{"formula": "Ca2Cu2AsSb", "sg": "Amm2", "xc": "r2SCAN+SOC", "DOS near EF (about ±0.4 eV) [states/eV per atom]": 0.228}
{"formula": "Hf2Mo3Cr", "sg": "R-3m", "xc": "r2SCAN-L", "DOS near EF (about ±0.4 eV) [states/eV per atom]": 0.638}
{"formula": "TiVNb2O8", "sg": "Immm", "xc": "PBEsol", "DOS near EF (about ±0.4 eV) [states/eV per atom]": 0.467, "spin polarization ratio near the Fermi energy [%]": 48.96, "Hill shear modulus [GPa]": 99.74, "Hill Young's modulus EH [GPa]": 261.3, "maximum phonon frequency at Γ (simulation cell) [cm⁻¹]": 690.2, "maximum local spin moment [μ_B]": 1.412}
{"formula": "Ti3Co2Cu", "sg": "P4/mmm", "xc": "r2SCAN", "DOS near EF (about ±0.4 eV) [states/eV per atom]": 0.747, "spin polarization ratio near the Fermi energy [%]": 26.05, "maximum local spin moment [μ_B]": 1.464}
{"formula": "Mg5NbO6", "sg": "C2/m", "xc": "r2SCAN+D3(BJ)-ATM", "remark": "doubtful: a missing or small moment may come from starting with too little spin, or none", "DOS near EF (about ±0.4 eV) [states/eV per atom]": 0.568}
{"formula": "NaAg2PoF", "sg": "P4/mmm", "xc": "r2SCAN", "DOS near EF (about ±0.4 eV) [states/eV per atom]": 0.087}
{"formula": "MnZn4", "sg": "Im-3m", "xc": "MVS", "remark": "not the ground state", "DOS near EF (about ±0.4 eV) [states/eV per atom]": 0.602, "maximum local spin moment [μ_B]": 3.386}
{"formula": "BaLaAu4", "sg": "Cmmm", "xc": "PBEsol", "DOS near EF (about ±0.4 eV) [states/eV per atom]": 0.575}
{"formula": "Y6Pd2LiZn3", "sg": "I4mm", "xc": "r2SCAN", "DOS near EF (about ±0.4 eV) [states/eV per atom]": 0.665}
{"formula": "BaSrMg4Ag6", "sg": "P6/mmm", "case": "+1.5% biaxial strain parallel to (10-10)", "xc": "HISS", "DOS near EF (about ±0.4 eV) [states/eV per atom]": 0.390}
{"formula": "YSnAs2", "sg": "P4/mmm", "xc": "PBEsol", "remark": "doubtful", "DOS near EF (about ±0.4 eV) [states/eV per atom]": 0.340}
{"formula": "PtCu4", "sg": "I4/m", "xc": "optB86b-vdW", "DOS near EF (about ±0.4 eV) [states/eV per atom]": 0.359}